DFT results

1. SrZnNBr (space group R-3m): HSE06 theoretical band gap 2.37 eV